Computed values

- Ti5C2N3 [P-6m2]: OFR2 density of electronic states g(E) within roughly 0.2 eV on either side of the Fermi level 0.800 states/eV per atom
- Au1 Ba1 Si1 Zn2 [I4mm, tetragonal]: AM05 density of electronic states g(E) within roughly 0.2 eV on either side of the Fermi level 0.368 states/eV per atom
- Ca2La4Pb2ON [I4/mmm]: HSE06 hybrid DFT density of electronic states g(E) within roughly 0.2 eV on either side of the Fermi level 0.528 states/eV per atom
- Mg2 Zr3 [R3̄m, rhombohedral]: HSE06 hybrid DFT density of electronic states g(E) within roughly 0.2 eV on either side of the Fermi level 0.942 states/eV per atom